## AgInNi₃ (C2/m)
TM results
magnetic moment: 0.1 μB per atom

## Co₃GeSi₂ (P3̄m1)
r2SCAN+SOC results
magnetic moment: 0.5 μB per atom

## MnPd₄ (I4/m), (001) surface plane, film thickness 5.9 Å
PBEsol+SOC results
remark: not the ground state
magnetic moment: 0.9 μB per atom

## Heusler MnPd₂Sn, (110) surface plane, film thickness 4.5 Å
GGA-PBEsol results
magnetic moment: 1.1 μB per atom

## Co₅Fe₆Ni, slab model of the (101̄0) surface, approx. thickness: 10 Å, orientation: {211} (parent cubic basis), substitution: Pt for outermost Fe
HSE12s results
magnetic moment: 2.2 μB per atom

## CaScTaIr2, (100) film, about 9 Å thick, with Rh for the outermost Ir
MS1 results
magnetic moment: 0.1 μB per atom

## VPtS4 (C2/m), sheet, 2 layers
LDA results
magnetic moment: 0.1 μB per atom

## CoIr (I4₁/amd), (001) surface plane, film thickness 7.4 Å
HISS results
magnetic moment: 1.3 μB per atom

## Co₂CuF₈Sr (Cmmm), (010) surface plane, film thickness 3.6 Å
GGA-PBEsol results
magnetic moment: 0.6 μB per atom

## MnFe5Ni6 (C2/m)
GAM results
magnetic moment: 1.8 μB per atom

## PdV₂ (P4/nmm), (100) surface plane, film thickness 7.4 Å
LDA results
magnetic moment: 0.3 μB per atom

## BaMo₂O₆ (P3̄1m)
GGA-PBEsol results
magnetic moment: 0.2 μB per atom

## SbSiV (P4/nmm), (100) surface plane, film thickness 8.8 Å
r2SCAN+rVV10 results
magnetic moment: 0.3 μB per atom

## Tl2ReBr6 (C2/m), sheet, 1 layer
r2SCAN+rVV10 results
remark: not the ground state
magnetic moment: 0.3 μB per atom

## ZrTiCu, (110) film, about 9 Å thick, with Li for the outermost Cu
HSE06 results
magnetic moment: 0.4 μB per atom

## CrFe₂Pd₈ (C2/m), (100) surface plane, film thickness 13.2 Å
HISS results
remark: not the ground state; doubtful: the run may have ended in a false, metastable or unconverged electronic or spin state
magnetic moment: 1.1 μB per atom